Calculated properties

Q: What does ωB97X-D3(BJ) give for the gas-phase reaction Ru(chd)(CO)2 + HOSiH2OSiH2OH → RuH(OSiH2OSiH2OH)(chd)(CO)2 (second reactant: a molecular model of a pair of neighbouring silanols; surface modeled: silica; chd: 1,3-cyclohexadiene) (remark: the new group bends back onto the metal, which a surface may not allow)?
A: The zero-point contribution to the reaction enthalpy is 2.7 kJ/mol.